First-principles data

formula & symmetry & functional & average distance from Li to its 12 nearest neighbors [Å] & average distance from Cd to its 12 nearest neighbors [Å] \\
\hline
monoclinic Ti6Cd2LiC3 & Cm & PBEsol & 3.055 & 3.044 \\